At the B2GP-PLYP-D3(BJ)//ωB97X-D3(BJ) level, the gas-phase dissociative electron attachment e⁻ + GaMeCl → GaCl⁻ + CH3 (remark: not checked against measurements) shows a minimum energy thermochemically required for the reaction at 0 K of 0.65 eV.